DFT results

Compound, Functional, Ideal work of separation [J/m2], Shortest nearest-neighbor distance across the interface [Å], Dipole-induced potential shift at the interface [eV]
Fm-3m CaF2(111) on Pbcn AlTaO4(010), r²SCAN+rVV10, 0.998, 1.82, -1.14
Pnma SrZnO2(001) on P63/mmc MoSe2(0001), r²SCAN+rVV10, 0.551, 2.99, -0.260
corundum-type Mg4Nb2O9(0001) grown on cubic K2Pt(111), r²SCAN+rVV10, 1.28, 2.63, 1.95
foordite SnNb2O6(100) grown on hexagonal MoS2(0001), r²SCAN+rVV10, 0.223, 3.42, -0.196